Simulation summary

r2SCAN run on Na2InScSeS3 (No. 6) finished: lowest optical phonon frequency at Γ (imaginary shown as negative) = 78.86 cm⁻¹, mean electronic dielectric constant ε∞ = 5.775, directionally averaged long-wavelength refractive index = 2.403
PBEsol run on keutschite (AgCu2AsS4) finished: lowest optical phonon frequency at Γ (imaginary shown as negative) = 36.97 cm⁻¹
PBEsol run on Mn3Pt intermetallic (No. 194), constrained to the Mn3Pb lattice (remark: doubtful: the cells may be in different spin or electronic states, so their differences needn't come from the stated change) finished: lowest optical phonon frequency at Γ (imaginary shown as negative) = 33.85 cm⁻¹
PBEsol run on InHBr (No. 71) finished: lowest optical phonon frequency at Γ (imaginary shown as negative) = -66.04 cm⁻¹, mean electronic dielectric constant ε∞ = 5.454, directionally averaged long-wavelength refractive index = 2.336
HSE06 run on Pt2AuIn intermetallic (No. 123) finished: lowest optical phonon frequency at Γ (imaginary shown as negative) = 89.35 cm⁻¹
r2SCAN run on Cd3Hg2Se5 (R3m) finished: lowest optical phonon frequency at Γ (imaginary shown as negative) = 17.94 cm⁻¹
PBEsol run on Zn2HfO4 (Imma) finished: lowest optical phonon frequency at Γ (imaginary shown as negative) = 42.05 cm⁻¹, mean electronic dielectric constant ε∞ = 4.588, directionally averaged long-wavelength refractive index = 2.142
PET-OMat-S (machine-learned potential) run on ordered AgCdInTe0.5Se2.5 (No. 1), constrained to the Ag2Zn2In2TeSe5 lattice finished: lowest optical phonon frequency at Γ (imaginary shown as negative) = 11.80 cm⁻¹